{"formula": "Na2TlSbSe4", "sg": "I-4m2", "xc": "r2SCAN+rVV10", "DOS at EF with SOC [per eV per atom]": 0.21}
{"formula": "gold indium selenide AuIn2Se4", "sg": "I-4", "xc": "r2SCAN+rVV10", "DOS at EF with SOC [per eV per atom]": 0.77}
{"formula": "TaNb2Ga2", "sg": "P4/mbm", "xc": "DFT-r2SCAN", "DOS at EF with SOC [per eV per atom]": 0.36}
{"formula": "thallium actinium sulfide Tl2AcS8", "sg": "C2/m", "xc": "r2SCAN+rVV10", "DOS at EF with SOC [per eV per atom]": 0.24}
{"formula": "Zr-Ir-Sn compound Zr2Ir5Sn", "sg": "Pbam", "xc": "DFT-r2SCAN", "DOS at EF with SOC [per eV per atom]": 0.36}
{"formula": "La-Rh-Sn compound LaRh3Sn2", "sg": "Imma", "xc": "DFT-r2SCAN", "DOS at EF with SOC [per eV per atom]": 0.18}
{"formula": "Ir2In3", "sg": "P-3m1", "xc": "DFT-r2SCAN", "DOS at EF with SOC [per eV per atom]": 0.63}
{"formula": "lanthanum gold silicide LaAu2Si", "sg": "Cmcm", "xc": "DFT-r2SCAN", "DOS at EF with SOC [per eV per atom]": 0.48}
{"formula": "Ni2RhPt5", "sg": "Pbam", "xc": "DFT-r2SCAN", "DOS at EF with SOC [per eV per atom]": 1.29, "cohesive energy Ec including the spin-orbit interaction [eV per atom]": 5.09}
{"formula": "Rb2USb3O12", "sg": "R-3m", "xc": "DFT-r2SCAN", "DOS at EF with SOC [per eV per atom]": 0.44}
{"formula": "scandium hafnium nickel germanide ScHf2Ni4Ge4", "sg": "Immm", "xc": "DFT-r2SCAN", "DOS at EF with SOC [per eV per atom]": 0.54}
{"formula": "LaBiIn2Se4", "sg": "P2/m", "xc": "r2SCAN+rVV10", "DOS at EF with SOC [per eV per atom]": 0.02}
{"formula": "TiIrS4", "sg": "P2/m", "xc": "r2SCAN+rVV10", "DOS at EF with SOC [per eV per atom]": 0.61, "cohesive energy Ec including the spin-orbit interaction [eV per atom]": 4.90}
{"formula": "HfAlB4", "sg": "Immm", "xc": "DFT-r2SCAN", "DOS at EF with SOC [per eV per atom]": 0.16, "cohesive energy Ec including the spin-orbit interaction [eV per atom]": 6.20}
{"formula": "Mn-Pt-Ga compound MnPt8Ga2", "sg": "C2/m", "xc": "DFT-r2SCAN", "DOS at EF with SOC [per eV per atom]": 0.66}
{"formula": "LaInSn2", "sg": "P4/mmm", "xc": "DFT-r2SCAN", "DOS at EF with SOC [per eV per atom]": 0.45}